With r²SCANh, we obtain for WGe2 (Pnma) a ΔEf of 0.06 eV atom⁻¹.
Calculations on InAsTe (#62) with hybrid DFT (HSE06) yield a calculated min. direct gap of 0.83 eV and a calculated band gap including spin-orbit coupling of 0.75 eV.